Simulation summary

Formula  System  Theory  Remark  Computed Eg (counting any defect levels) [eV]
antipolar orthorhombic Pbca ZrO2 with 1.56% uncompensated O vacancies on the O sites  sharing the in-plane lattice of the polar phase's (001) film at +2% biaxial strain, in the orientation where its own energy is lowest, Zr32O63 computational cell  HSE06 on r²SCAN+rVV10 geometries  not checked against measurements  2.17